Simulation summary

OsY6I10 in P-1, (010) facet, outermost layer I, subsurface I and YI / r2SCAN+rVV10 / mean tensile surface stress (τ_11 + τ_22)/2 0.0 N/m
SnLa3N2 in Pmmn, (011) facet, outermost layer Sn, subsurface La2N / r2SCAN+rVV10 / mean tensile surface stress (τ_11 + τ_22)/2 0.9 N/m
Zn2AgLa3 in P4/mmm, (103) facet, outermost layer Zn2AgLa3, subsurface Zn2AgLa3 / r²SCAN / mean tensile surface stress (τ_11 + τ_22)/2 0.7 N/m
Rh4ThB4 in P42/nmc, (001) facet, outermost layer a half-occupied layer of Th, subsurface Rh2B2 / r²SCAN / mean tensile surface stress (τ_11 + τ_22)/2 2.1 N/m
ordered Ge0.0625Si0.9375 in P-1, (131) facet, outermost layer GeSi15, subsurface GeSi15 / r²SCAN / mean tensile surface stress (τ_11 + τ_22)/2 0.2 N/m
half-Heusler BiNiMg in F-43m, (110) facet, outermost layer BiNiMg, subsurface BiNiMg / r²SCAN / mean tensile surface stress (τ_11 + τ_22)/2 0.9 N/m
platinum monosilicide in P4/nmm, (100) facet, outermost layer PtSi, subsurface PtSi / r²SCAN / mean tensile surface stress (τ_11 + τ_22)/2 0.8 N/m
PdBaTe in P63/mmc, (0001) facet, outermost layer a half-occupied layer of Ba, subsurface PdTe / r2SCAN+rVV10 (remark: The ionisation energy lies outside the usual range, so it may be wrong) / mean tensile surface stress (τ_11 + τ_22)/2 0.2 N/m